| formula | symmetry | system | functional | remark | result | measured |
|---|---|---|---|---|---|---|
| VCo2Sn | Fm-3m | - | WC | - | maximum local spin moment 1.038 Bohr magnetons | - |
| SnGe3 | P-3m1 | - | hybrid DFT (HSE06) | doubtful: the step to a band edge, which was taken from another method's bands, may not hold here | calculated highest occupied to lowest unoccupied eigenvalue gap 0.000 eV | - |
| ordered Mg0.5Zn0.5SiN2 | No. 7 | - | DFT-LDA | - | calculated largest energy gap near the Fermi level 3.723 eV; calculated highest occupied to lowest unoccupied eigenvalue gap 3.723 eV | - |
| KLaZrTiO6 | No. 82 | - | hybrid DFT (HSE06) | - | calculated energy gap 4.13 eV | - |
| Co3AlFe2 | No. 164 | - | WC | - | mean atomic volume 11.3 Å3/atom | - |
| MgCd2O3 (11-20) surface | No. 156 | 3.4 Å film | HSE06@PBE | - | EA 3.70 eV | - |
| Hg5SSe2Te2 | R3m | - | Stillinger-Weber (force field) | - | arithmetic mean of the Voigt and Reuss shear moduli 16.47 GPa; Young's modulus (Voigt–Reuss–Hill average) 44.42 GPa; elastic modulus C11 71.07 GPa; elastic modulus C12 37.74 GPa; elastic modulus C13 36.03 GPa; elastic modulus C33 78.27 GPa | - |
| SrAgCoAs2 | P4/nmm | (100) surface, 6.5 Å film | DFT (PBE) | - | E_surf 0.82 J m-2 | - |
| HfS2 | No. 29 | - | DFT (PBEsol) | - | ρ 7.017 g/cm^3; mean nearest-neighbour (NN) spacing 2.505 Å; unit-cell edge length a 6.321 Å; b 5.978 Å; unit-cell parameter c 6.077 Å; average distance d_avg from Hf to the 7 nearest atoms 2.587 Å | HfS2 (hexagonal, P-3m1): density = 6 g/cm³ |
| ordered Cd0.5Zn0.5Se | No. 156 | bismuth substitutional on selenium (Bi_Se) (next to 3 Cd and 1 Zn), 1 in 16 | PET-OMat-S (machine-learned potential) | - | substitutional energy 2.61 eV | - |
| NbSbO5 | No. 9 | neutral niobium monovacancy (V_Nb), 28-atom cell | BLYP | - | net spin magnetic moment per cell 5 Bohr magnetons; maximum local spin moment 1.466 Bohr magnetons | - |
| phenacite-type Ge3N4 (0001) surface | - | 4.7 Å film | DFT (PBE) | - | E_surf 2.00 J m-2 | - |